Relaxed structures from a DFT study of these cases:
- the reaction Ti(HCOO)* + F* + HCOOH(g) → Ti(HCOO)2* + HF(g) at a top Ti atom (originally bonded to 4 O and 2 F) on fluorinated anatase TiO2(101), with 10.3 F per nm²
- the reaction Ti(HCOO)2* + 2 F* → Ti vacancy + TiF2(HCOO)2(g) at a top Ti atom (originally bonded to 4 O and 2 F) on fluorinated anatase TiO2(101), with 10.3 F per nm²
- the reaction Ti* + 4 F* → Ti vacancy + TiF4(g) at a top Ti atom (originally bonded to 4 O and 2 F) on fluorinated anatase TiO2(101), with 10.3 F per nm²
- the reaction Ti* + 4 F* + 2 HCOOH(g) → Ti vacancy + TiF2(HCOO)2(g) + 2 HF(g) at a top Ti atom (originally bonded to 4 O and 2 F) on fluorinated anatase TiO2(101), with 10.3 F per nm²
- a top Ti atom (originally bonded to 4 O and 2 F) carrying 1 HCOO (the surface has 1 F fewer) on fluorinated anatase TiO2(101), with 10.3 F per nm²
- a top Ti atom (originally bonded to 4 O and 2 F) carrying 2 HCOO (the surface has 2 F fewer) on fluorinated anatase TiO2(101), with 10.3 F per nm²

They can include metastable forms and reference structures, such as a clean host or a free molecule. Learned potentials proposed many of the starting structures, and made any amorphous part.

A slab (2 C, 22 F, 2 H, 88 O and 48 Ti atoms), relaxed in r2SCAN+rVV10 with the first 42 atoms held:
162
Lattice="11.3252 0 0 0 10.2475 0 0 0 35" pbc="T T F"
F 3.767 3.546 6.002
F 7.538 3.544 6.002
F 11.314 3.545 6
F 1.879 8.669 6.002
F 5.65 8.667 6.001
F 9.429 8.669 6.001
F 3.764 1.224 7.089
F 7.542 1.224 7.09
F 11.317 1.224 7.089
F 1.877 6.347 7.089
F 5.652 6.347 7.089
F 9.429 6.348 7.089
Ti 3.766 3.128 7.697
Ti 7.542 3.128 7.697
Ti 11.317 3.127 7.695
Ti 1.878 8.25 7.697
Ti 5.652 8.25 7.696
Ti 9.428 8.251 7.696
O 1.878 3.411 7.979
O 5.653 3.412 7.981
O 9.428 3.411 7.98
O 3.765 8.535 7.982
O 7.541 8.535 7.98
O 11.316 8.536 7.98
O 3.765 4.921 8.495
O 7.541 4.921 8.493
O 11.316 4.92 8.493
O 1.878 10.044 8.495
O 5.653 10.044 8.493
O 9.428 10.045 8.494
Ti 3.766 0.142 8.724
Ti 7.541 0.141 8.724
Ti 11.317 0.142 8.724
Ti 1.879 5.265 8.725
Ti 5.654 5.265 8.725
Ti 9.43 5.266 8.725
O 3.767 1.957 9.402
O 7.542 1.957 9.403
O 11.316 1.958 9.403
O 1.879 7.081 9.402
O 5.655 7.081 9.403
O 9.43 7.081 9.403
O 1.877 4.925 10.57
O 5.654 4.925 10.566
O 9.43 4.925 10.568
O 3.765 10.05 10.569
O 7.541 10.05 10.563
O 11.317 10.05 10.57
Ti 3.764 1.681 11.265
Ti 7.543 1.683 11.263
Ti 11.316 1.675 11.264
Ti 1.878 6.8 11.266
Ti 5.656 6.804 11.264
Ti 9.429 6.802 11.266
O 1.877 2.027 11.466
O 5.652 2.029 11.462
O 9.432 2.03 11.463
O 3.765 7.151 11.463
O 7.542 7.151 11.463
O 11.317 7.15 11.466
O 3.763 3.504 12.029
O 7.543 3.506 12.035
O 11.318 3.504 12.034
O 1.879 8.628 12.029
O 5.651 8.629 12.029
O 9.432 8.628 12.031
Ti 1.877 3.857 12.226
Ti 5.653 3.855 12.219
Ti 9.432 3.859 12.224
Ti 3.766 8.981 12.213
Ti 7.543 8.983 12.219
Ti 11.317 8.977 12.228
O 3.76 0.587 12.91
O 7.544 0.601 12.892
O 11.319 0.587 12.913
O 1.877 5.714 12.911
O 5.65 5.714 12.901
O 9.434 5.715 12.905
O 1.878 3.557 14.103
O 5.642 3.56 14.092
O 9.441 3.564 14.102
O 0.002 8.677 14.106
O 3.754 8.675 14.096
O 7.543 8.702 14.081
Ti 3.762 0.293 14.779
Ti 7.545 0.302 14.762
Ti 11.315 0.283 14.778
Ti 1.875 5.411 14.782
Ti 5.663 5.416 14.768
Ti 9.421 5.418 14.778
O 7.542 5.776 14.948
O 1.875 0.644 14.985
O 5.649 0.646 14.963
O 9.435 0.654 14.966
O 3.767 5.764 14.972
O 11.316 5.764 14.981
O 7.543 2.131 15.518
O 9.434 7.248 15.533
O 5.65 7.251 15.514
O 3.763 2.115 15.552
O 11.316 2.119 15.558
O 1.88 7.233 15.579
Ti 5.657 2.458 15.741
Ti 3.775 7.585 15.719
Ti 7.542 7.599 15.75
Ti 1.874 2.466 15.759
Ti 9.43 2.47 15.751
Ti 11.311 7.574 15.767
O 1.874 4.354 16.437
O 5.685 4.353 16.425
O 9.393 4.364 16.443
O 3.758 9.454 16.43
O 7.553 9.516 16.41
O 11.311 9.457 16.442
O 1.873 2.207 17.624
O 5.674 2.178 17.596
O 9.409 2.194 17.609
O 3.831 7.285 17.619
O 11.283 7.292 17.643
O 7.528 7.364 17.564
Ti 5.695 4.03 18.248
Ti 7.541 9.082 18.214
Ti 1.862 4.072 18.277
Ti 9.38 4.06 18.279
Ti 11.307 9.148 18.272
Ti 3.776 9.183 18.271
O 3.771 4.416 18.453
O 11.3 4.436 18.474
O 1.873 9.474 18.519
O 5.669 9.489 18.498
O 9.416 9.496 18.51
O 7.534 4.274 18.597
O 3.766 0.735 19.001
O 11.319 0.737 19.02
O 7.543 0.776 19.066
O 5.722 5.794 19.126
O 1.897 5.873 19.11
O 9.35 5.797 19.228
Ti 3.77 6.172 19.206
Ti 1.87 1.039 19.292
Ti 5.687 1.03 19.31
Ti 9.41 1.051 19.286
Ti 11.226 6.146 19.367
F 5.531 2.917 19.899
F 9.55 2.928 19.9
F 1.876 2.966 19.9
F 3.78 8.084 19.897
F 11.236 8.065 19.941
Ti 7.445 5.801 20.023
O 7.573 8.015 20.022
F 5.646 0.58 21.01
F 9.44 0.622 21.007
F 1.898 0.664 21.004
F 7.596 4.465 21.133
F 0.064 5.727 21.058
O 3.961 5.842 21.104
C 8.338 7.981 21.072
O 8.621 6.868 21.518
H 8.692 8.916 21.512
O 6.089 6.397 21.614
C 4.908 6.167 21.902
H 4.614 6.244 22.957

A slab (2 C, 22 F, 2 H, 88 O and 48 Ti atoms), relaxed in r2SCAN+rVV10 with the first 42 atoms held:
162
Lattice="11.3252 0 0 0 10.2475 0 0 0 35" pbc="T T F"
F 3.767 3.546 6.002
F 7.538 3.544 6.002
F 11.314 3.545 6
F 1.879 8.669 6.002
F 5.65 8.667 6.001
F 9.429 8.669 6.001
F 3.764 1.224 7.089
F 7.542 1.224 7.09
F 11.317 1.224 7.089
F 1.877 6.347 7.089
F 5.652 6.347 7.089
F 9.429 6.348 7.089
Ti 3.766 3.128 7.697
Ti 7.542 3.128 7.697
Ti 11.317 3.127 7.695
Ti 1.878 8.25 7.697
Ti 5.652 8.25 7.696
Ti 9.428 8.251 7.696
O 1.878 3.411 7.979
O 5.653 3.412 7.981
O 9.428 3.411 7.98
O 3.765 8.535 7.982
O 7.541 8.535 7.98
O 11.316 8.536 7.98
O 3.765 4.921 8.495
O 7.541 4.921 8.493
O 11.316 4.92 8.493
O 1.878 10.044 8.495
O 5.653 10.044 8.493
O 9.428 10.045 8.494
Ti 3.766 0.142 8.724
Ti 7.541 0.141 8.724
Ti 11.317 0.142 8.724
Ti 1.879 5.265 8.725
Ti 5.654 5.265 8.725
Ti 9.43 5.266 8.725
O 3.767 1.957 9.402
O 7.542 1.957 9.403
O 11.316 1.958 9.403
O 1.879 7.081 9.402
O 5.655 7.081 9.403
O 9.43 7.081 9.403
O 1.878 4.925 10.567
O 5.653 4.926 10.568
O 9.429 4.926 10.567
O 3.766 10.049 10.567
O 7.54 10.047 10.568
O 11.315 10.048 10.567
Ti 3.766 1.678 11.264
Ti 7.541 1.675 11.264
Ti 11.317 1.679 11.265
Ti 1.878 6.804 11.266
Ti 5.654 6.804 11.265
Ti 9.428 6.803 11.265
O 1.879 2.027 11.463
O 5.654 2.026 11.465
O 9.429 2.026 11.465
O 3.766 7.152 11.463
O 7.541 7.152 11.462
O 11.316 7.152 11.464
O 3.767 3.504 12.031
O 7.541 3.504 12.027
O 11.316 3.504 12.03
O 1.878 8.628 12.033
O 5.654 8.628 12.033
O 9.428 8.628 12.034
Ti 1.879 3.856 12.221
Ti 5.655 3.856 12.22
Ti 9.427 3.855 12.22
Ti 3.767 8.98 12.222
Ti 7.541 8.979 12.229
Ti 11.316 8.981 12.221
O 3.766 0.591 12.905
O 7.542 0.588 12.906
O 11.319 0.591 12.905
O 1.879 5.716 12.903
O 5.658 5.716 12.905
O 9.424 5.716 12.904
O 1.878 3.563 14.095
O 5.659 3.562 14.093
O 9.426 3.561 14.092
O 3.768 8.684 14.097
O 7.54 8.678 14.104
O 11.312 8.684 14.098
Ti 3.767 0.294 14.774
Ti 7.542 0.29 14.777
Ti 11.319 0.294 14.775
Ti 1.878 5.421 14.773
Ti 5.655 5.422 14.774
Ti 9.425 5.424 14.773
O 1.88 0.65 14.97
O 5.655 0.646 14.969
O 9.431 0.648 14.968
O 3.766 5.782 14.961
O 7.54 5.775 14.983
O 11.315 5.781 14.961
O 3.768 2.122 15.54
O 7.542 2.122 15.541
O 11.318 2.122 15.543
O 1.877 7.247 15.547
O 5.655 7.245 15.562
O 9.425 7.244 15.563
Ti 1.881 2.469 15.749
Ti 5.655 2.467 15.742
Ti 9.431 2.468 15.74
Ti 11.316 7.592 15.748
Ti 3.764 7.591 15.751
Ti 7.539 7.595 15.775
O 1.881 4.359 16.425
O 5.633 4.353 16.419
O 9.445 4.354 16.414
O 3.764 9.48 16.429
O 7.548 9.483 16.431
O 11.322 9.48 16.429
O 1.884 2.206 17.61
O 5.659 2.199 17.607
O 9.427 2.203 17.607
O 3.756 7.328 17.615
O 11.32 7.328 17.615
O 7.534 7.344 17.651
Ti 9.418 4.069 18.25
Ti 1.878 4.05 18.26
Ti 5.661 4.058 18.255
Ti 3.767 9.168 18.261
Ti 7.543 9.171 18.271
Ti 11.323 9.168 18.262
O 3.763 4.386 18.507
O 7.539 4.377 18.455
O 11.321 4.39 18.495
O 1.882 9.508 18.514
O 5.653 9.523 18.492
O 9.438 9.526 18.499
O 0 0.77 19.028
O 3.767 0.766 19.036
O 5.648 5.881 19.031
O 9.433 5.876 19.026
O 7.545 0.753 19.063
O 1.876 5.885 19.051
Ti 1.883 1.053 19.329
Ti 5.65 1.063 19.303
Ti 9.444 1.072 19.291
Ti 3.767 6.166 19.331
Ti 11.314 6.17 19.324
Ti 7.535 6.159 19.383
F 1.873 2.956 19.909
F 5.664 2.96 19.902
F 9.421 2.981 19.901
F 3.793 8.08 19.91
F 11.309 8.076 19.91
O 7.587 8.078 20.026
F 1.879 0.633 21.024
F 5.656 0.63 21.01
F 9.446 0.671 21.004
O 7.556 5.543 21.044
F 11.285 5.738 21.024
F 3.775 5.761 21.028
C 7.931 8.514 21.296
H 7.403 9.438 21.56
O 8.701 7.925 21.98
C 8.035 5.178 22.28
H 9.131 5.222 22.303
O 7.314 4.858 23.163

A slab (2 C, 22 F, 2 H, 88 O and 48 Ti atoms), relaxed in r2SCAN+rVV10 with the first 42 atoms held:
162
Lattice="11.3252 0 0 0 10.2475 0 0 0 35" pbc="T T F"
F 3.767 3.546 6.002
F 7.538 3.544 6.002
F 11.314 3.545 6
F 1.879 8.669 6.002
F 5.65 8.667 6.001
F 9.429 8.669 6.001
F 3.764 1.224 7.089
F 7.542 1.224 7.09
F 11.317 1.224 7.089
F 1.877 6.347 7.089
F 5.652 6.347 7.089
F 9.429 6.348 7.089
Ti 3.766 3.128 7.697
Ti 7.542 3.128 7.697
Ti 11.317 3.127 7.695
Ti 1.878 8.25 7.697
Ti 5.652 8.25 7.696
Ti 9.428 8.251 7.696
O 1.878 3.411 7.979
O 5.653 3.412 7.981
O 9.428 3.411 7.98
O 3.765 8.535 7.982
O 7.541 8.535 7.98
O 11.316 8.536 7.98
O 3.765 4.921 8.495
O 7.541 4.921 8.493
O 11.316 4.92 8.493
O 1.878 10.044 8.495
O 5.653 10.044 8.493
O 9.428 10.045 8.494
Ti 3.766 0.142 8.724
Ti 7.541 0.141 8.724
Ti 11.317 0.142 8.724
Ti 1.879 5.265 8.725
Ti 5.654 5.265 8.725
Ti 9.43 5.266 8.725
O 3.767 1.957 9.402
O 7.542 1.957 9.403
O 11.316 1.958 9.403
O 1.879 7.081 9.402
O 5.655 7.081 9.403
O 9.43 7.081 9.403
O 1.877 4.925 10.57
O 5.654 4.922 10.566
O 9.427 4.923 10.566
O 3.763 10.052 10.57
O 7.542 10.054 10.564
O 11.318 10.051 10.57
Ti 3.763 1.677 11.263
Ti 7.543 1.683 11.264
Ti 11.316 1.675 11.264
Ti 1.879 6.8 11.266
Ti 5.654 6.804 11.26
Ti 9.429 6.803 11.265
O 1.878 2.025 11.467
O 5.651 2.03 11.458
O 9.431 2.029 11.462
O 7.542 7.148 11.468
O 3.766 7.151 11.466
O 11.319 7.152 11.464
O 3.763 3.503 12.032
O 7.541 3.506 12.039
O 11.318 3.503 12.035
O 1.88 8.629 12.03
O 5.652 8.628 12.024
O 9.432 8.628 12.027
Ti 5.65 3.847 12.22
Ti 1.877 3.855 12.229
Ti 9.432 3.856 12.224
Ti 3.766 8.978 12.226
Ti 7.542 8.984 12.217
Ti 11.318 8.976 12.227
O 3.773 0.593 12.914
O 7.534 0.607 12.9
O 11.315 0.591 12.912
O 1.879 5.713 12.91
O 5.644 5.708 12.894
O 9.448 5.71 12.9
O 1.88 3.556 14.104
O 5.639 3.551 14.105
O 9.432 3.557 14.102
O 0.003 8.683 14.101
O 3.759 8.685 14.1
O 7.54 8.708 14.072
Ti 3.762 0.289 14.777
Ti 7.541 0.301 14.77
Ti 11.316 0.289 14.777
Ti 1.88 5.411 14.78
Ti 5.66 5.431 14.753
Ti 9.429 5.417 14.772
O 7.546 5.768 14.924
O 1.879 0.653 14.976
O 5.649 0.658 14.995
O 9.429 0.659 14.973
O 3.767 5.76 14.975
O 11.323 5.756 14.983
O 9.441 7.249 15.502
O 5.649 7.25 15.5
O 3.768 2.119 15.575
O 7.534 2.127 15.565
O 11.315 2.12 15.561
O 1.881 7.235 15.566
Ti 7.548 7.58 15.728
Ti 1.876 2.467 15.767
Ti 5.65 2.475 15.759
Ti 9.429 2.473 15.757
Ti 3.772 7.572 15.757
Ti 11.316 7.575 15.76
O 1.892 4.353 16.442
O 5.702 4.387 16.423
O 9.403 4.371 16.443
O 0 9.461 16.435
O 3.749 9.458 16.435
O 7.55 9.485 16.404
O 7.548 7.309 17.524
O 1.871 2.205 17.625
O 9.425 2.215 17.62
O 3.811 7.291 17.624
O 11.272 7.295 17.629
O 5.637 2.258 17.671
Ti 5.706 4.141 18.239
Ti 7.558 9.049 18.208
Ti 1.888 4.083 18.28
Ti 9.411 4.079 18.277
Ti 3.751 9.127 18.257
Ti 11.308 9.134 18.262
O 3.794 4.412 18.516
O 11.307 4.422 18.501
O 1.873 9.47 18.517
O 5.66 9.454 18.481
O 9.426 9.474 18.49
O 7.557 4.424 18.574
O 3.765 0.729 18.999
O 7.541 0.737 18.993
O 11.312 0.73 19.028
O 1.888 5.891 19.051
Ti 5.662 0.973 19.228
O 9.399 5.832 19.241
O 5.694 5.861 19.21
Ti 1.867 1.038 19.287
Ti 9.403 1.025 19.272
Ti 3.765 6.157 19.395
Ti 11.278 6.158 19.396
F 7.578 7.972 19.849
F 9.435 2.937 19.903
F 1.888 2.965 19.899
Ti 7.52 5.979 19.914
F 3.76 8.053 19.938
F 11.305 8.058 19.938
O 5.822 3.004 20.022
F 5.657 0.597 20.962
F 9.367 0.644 20.992
F 1.899 0.666 21
C 6.582 3.279 21.023
O 7.236 4.319 21.146
F 0.124 5.706 21.074
F 3.689 5.671 21.075
O 8.582 6.438 21.629
O 6.434 6.651 21.632
H 6.649 2.516 21.805
C 7.526 6.783 22.237
H 7.574 7.187 23.255

A slab (2 C, 22 F, 2 H, 88 O and 48 Ti atoms), relaxed in r2SCAN+rVV10 with the first 42 atoms held:
162
Lattice="11.3252 0 0 0 10.2475 0 0 0 35" pbc="T T F"
F 3.767 3.546 6.002
F 7.538 3.544 6.002
F 11.314 3.545 6
F 1.879 8.669 6.002
F 5.65 8.667 6.001
F 9.429 8.669 6.001
F 3.764 1.224 7.089
F 7.542 1.224 7.09
F 11.317 1.224 7.089
F 1.877 6.347 7.089
F 5.652 6.347 7.089
F 9.429 6.348 7.089
Ti 3.766 3.128 7.697
Ti 7.542 3.128 7.697
Ti 11.317 3.127 7.695
Ti 1.878 8.25 7.697
Ti 5.652 8.25 7.696
Ti 9.428 8.251 7.696
O 1.878 3.411 7.979
O 5.653 3.412 7.981
O 9.428 3.411 7.98
O 3.765 8.535 7.982
O 7.541 8.535 7.98
O 11.316 8.536 7.98
O 3.765 4.921 8.495
O 7.541 4.921 8.493
O 11.316 4.92 8.493
O 1.878 10.044 8.495
O 5.653 10.044 8.493
O 9.428 10.045 8.494
Ti 3.766 0.142 8.724
Ti 7.541 0.141 8.724
Ti 11.317 0.142 8.724
Ti 1.879 5.265 8.725
Ti 5.654 5.265 8.725
Ti 9.43 5.266 8.725
O 3.767 1.957 9.402
O 7.542 1.957 9.403
O 11.316 1.958 9.403
O 1.879 7.081 9.402
O 5.655 7.081 9.403
O 9.43 7.081 9.403
O 1.877 4.925 10.569
O 5.654 4.924 10.567
O 9.428 4.924 10.567
O 3.766 10.05 10.568
O 11.317 10.05 10.57
O 7.542 10.051 10.564
Ti 3.765 1.682 11.266
Ti 7.542 1.681 11.264
Ti 11.315 1.675 11.266
Ti 1.879 6.8 11.266
Ti 5.658 6.802 11.265
Ti 9.429 6.801 11.266
O 1.877 2.026 11.466
O 5.652 2.028 11.462
O 9.43 2.029 11.463
O 7.542 7.15 11.464
O 3.765 7.15 11.463
O 11.318 7.151 11.465
O 3.763 3.504 12.029
O 7.541 3.505 12.037
O 11.317 3.504 12.033
O 1.879 8.629 12.027
O 5.652 8.628 12.028
O 9.431 8.628 12.031
Ti 1.875 3.856 12.222
Ti 5.654 3.855 12.22
Ti 9.431 3.856 12.226
Ti 3.767 8.981 12.209
Ti 7.544 8.985 12.221
Ti 11.318 8.978 12.223
O 3.764 0.59 12.908
O 7.544 0.598 12.899
O 11.315 0.59 12.912
O 1.877 5.712 12.909
O 5.65 5.713 12.9
O 9.438 5.713 12.903
O 1.876 3.554 14.102
O 5.639 3.558 14.095
O 9.439 3.559 14.1
O 0.004 8.68 14.101
O 3.757 8.678 14.091
O 7.543 8.698 14.082
Ti 3.764 0.3 14.778
Ti 7.541 0.289 14.773
Ti 11.312 0.285 14.78
Ti 1.876 5.41 14.781
Ti 5.662 5.413 14.768
Ti 9.424 5.414 14.774
O 7.544 5.77 14.941
O 1.874 0.648 14.98
O 5.65 0.646 14.967
O 9.431 0.648 14.975
O 3.768 5.761 14.969
O 11.318 5.758 14.982
O 7.54 2.127 15.519
O 5.651 7.247 15.514
O 9.438 7.247 15.518
O 3.764 2.115 15.559
O 11.312 2.119 15.564
O 1.882 7.234 15.561
Ti 5.66 2.462 15.748
Ti 3.774 7.588 15.704
Ti 7.546 7.587 15.745
Ti 1.871 2.467 15.752
Ti 9.423 2.465 15.758
Ti 11.313 7.577 15.754
O 1.881 4.355 16.434
O 5.697 4.354 16.431
O 9.385 4.361 16.443
O 3.762 9.46 16.42
O 7.544 9.492 16.424
O 11.308 9.458 16.437
O 1.867 2.211 17.622
O 5.688 2.189 17.607
O 9.386 2.199 17.615
O 3.814 7.296 17.604
O 7.552 7.323 17.553
O 11.289 7.294 17.627
Ti 7.545 9.052 18.236
Ti 5.707 4.047 18.26
Ti 1.864 4.069 18.274
Ti 9.385 4.054 18.275
Ti 11.307 9.146 18.27
Ti 3.778 9.195 18.26
O 3.775 4.418 18.459
O 11.297 4.441 18.459
O 1.875 9.488 18.499
O 5.669 9.49 18.498
O 9.416 9.47 18.524
O 7.539 4.329 18.631
O 3.766 0.746 18.988
O 11.312 0.732 19.014
O 7.544 0.752 19.071
O 5.712 5.845 19.072
O 1.894 5.875 19.097
O 9.364 5.851 19.165
Ti 3.764 6.186 19.181
Ti 1.867 1.039 19.281
Ti 5.69 1.032 19.303
Ti 9.406 1.025 19.316
Ti 11.238 6.161 19.343
F 5.56 2.938 19.901
F 9.587 2.924 19.893
F 1.868 2.971 19.898
Ti 7.471 5.995 19.875
F 7.491 7.956 19.906
F 3.764 8.095 19.882
F 11.314 8.056 19.93
F 5.613 0.617 21.007
F 9.44 0.634 21.024
F 1.896 0.664 20.994
F 0.041 5.67 21.031
O 3.979 5.858 21.078
O 7.807 4.519 21.195
O 6.121 6.403 21.546
O 8.678 6.451 21.61
C 8.539 5.26 21.944
C 4.945 6.176 21.854
H 9.021 4.829 22.827
H 4.674 6.248 22.916

A molecule (2 C, 2 F, 2 H, 4 O and 1 Ti atoms), relaxed in r2SCAN+rVV10:
11
pbc="F F F"
Ti 0.275 -0.241 0.813
F -0.107 0.512 2.345
F 1.321 -1.577 1.242
O 0.88 -0.384 -1.267
C 1.56 0.637 -1.04
O 1.521 1.156 0.133
H 2.188 1.101 -1.808
O -1.35 -1.307 0.373
C -1.955 -0.29 -0.126
O -1.362 0.806 -0.154
H -2.973 -0.413 -0.51
